Task: estimate the r²SCAN result for vacancy-compensated Y-doped Pca2₁ ZrO₂, Y on 6.25% of cation sites and vacancies on 1.56% of O sites (ε = +2% (biaxial), (001) film, Zr₃₀Y₂O₆₃ SQS supercell, uniform P reversal, oxygen moving across the cation planes via a Pbcm structure) (remark: not checked against measurements).
Answer: polarization switching barrier 157.6 meV per formula unit, energy difference between the reversed and initial states at fixed dopant positions 3.3 meV per formula unit and half the switched polarization along c 71.5 μC/cm2

Task: estimate the r²SCAN result for wurtzite AlN with Sc on 33.3% of the cation sites, with the dopants filling whole columns along c (stress-free, Al32Sc16N48 cell, uniform polarization reversal through the layered hexagonal structure) (remark: not checked against measurements).
Answer: polarization switching barrier 119.1 meV per formula unit and energy difference between the reversed and initial states at fixed dopant positions 0.0 meV per formula unit

Task: estimate the DFT-LDA result for wz-GaN with a cation-site La concentration of 16.7% ((0001) film, -3% biaxial strain, one Ga₄₀La₈N₄₈ SQS, lowest-barrier unconstrained switching path found, 48 f.u.) (remark: not checked against measurements).
Answer: polarization switching barrier 73.4 meV per formula unit

Task: estimate the GGA-PBEsol result for wurtzite Zn₀.₆₇Mg₀.₃₃O:Sn with 2.08% cation-site substitution and 2.08% of cation sites vacant for charge compensation (zero stress, one Zn₃₀Mg₁₆SnO₄₈ SQS supercell, best unconstrained minimum-energy path found for switching 48 f.u.) (remark: not checked against measurements).
Answer: polarization switching barrier 27.7 meV per formula unit

Task: estimate the HSE06 on r²SCAN+rVV10 geometries result for wurtzite AlN with Zn on 8.33% of the cation sites and Si on 8.33% of the cation sites ((0001) film at -1% biaxial strain, one quasi-random Al40Zn4Si4N48 cell, uniform polarization reversal through the layered hexagonal structure) (remark: not checked against measurements).
Answer: polarization switching barrier 529.9 meV per formula unit

Q: What does r²SCAN give for vacancy-compensated Ca-doped Pca2₁ HfO₂, Ca on 3.12% of cation sites and vacancies on 1.56% of O sites (-3% biaxially strained (111) film, disorder represented by a single Hf₃₁CaO₆₃ SQS, concerted polarization flip along the tetragonal pathway) (remark: not checked against measurements; the tetragonal structure is no minimum here, so the path may pass by others)?
A: The polarization switching barrier is 42.2 meV per formula unit, the energy difference between the reversed and initial states at fixed dopant positions is 26.5 meV per formula unit and the half the switched polarization along c is 52.0 μC/cm2.

Task: estimate the GGA-PBEsol result for polar o-Hf₀.₅Zr₀.₅O₂ with 6.25% of the cations replaced by Sn (all stresses relaxed to zero, one SQS model Hf₁₅Zr₁₅Sn₂O₆₄, homogeneous (not domain-wall) switching with polar and spacer layers swapped) (remark: not checked against measurements; another path to the same state is lower).
Answer: polarization switching barrier 75.1 meV per formula unit

Task: estimate the HSE06 on r²SCAN+rVV10 geometries result for Pca2₁ HfO₂ with In on 3.12% and Nb on 3.12% of the cation sites (all stresses relaxed to zero, one SQS model Hf₃₀InNbO₆₄, homogeneous (not domain-wall) switching with polar and spacer layers swapped) (remark: not checked against measurements; may be too low, as this method's own top may lie elsewhere).
Answer: polarization switching barrier 37.9 meV per formula unit

Q: What does r²SCAN+rVV10 give for polar o-HfO₂ co-doped with cation-site Sc (12.5%) and anion-site F (6.25%) (0 GPa, one Hf₂₈Sc₄O₆₀F₄ quasirandom supercell, spatially uniform +P to −P switching, cross-plane oxygen motion through Pbcm) (remark: not checked against measurements)?
A: The polarization switching barrier is 145.7 meV per formula unit, the energy difference between the reversed and initial states at fixed dopant positions is -0.1 meV per formula unit and the half the switched polarization along c is 64.2 μC/cm2.

Task: estimate the HSE06 on r²SCAN+rVV10 geometries result for ZrO₂ in the polar orthorhombic Pca2_1 structure with Ce replacing 6.25% of the cations, the dopants filling adjacent (001) cation planes of the polar phase in turn (σ = 0, Zr₃₀Ce₂O₆₄ cell, uniform +P → tetragonal → −P switching) (remark: not checked against measurements).
Answer: polarization switching barrier 28.9 meV per formula unit

Task: estimate the GGA-PBEsol result for Gd,Ti-codoped polar orthorhombic (Pca2_1) HfO₂ with Gd on 6.25% and Ti on 3.12% of the cation sites and compensating vacancies on 1.56% of the O sites (σ = 0, Hf₂₉Gd₂TiO₆₃ SQS (one configuration), homogeneous P reversal through P4_2/nmc) (remark: not checked against measurements; the tetragonal structure is distorted).
Answer: polarization switching barrier 43.7 meV per formula unit, energy difference between the reversed and initial states at fixed dopant positions 2.3 meV per formula unit and half the switched polarization along c 49.0 μC/cm2

Task: estimate the r²SCAN+rVV10 result for Mg/Ti co-substituted wurtzite GaN with cation-site fractions of 8.33% Mg and 8.33% Ti (zero stress, one Ga₄₀Mg₄Ti₄N₄₈ SQS supercell, best unconstrained minimum-energy path found for switching 48 f.u.) (remark: not checked against measurements).
Answer: polarization switching barrier 102.4 meV per formula unit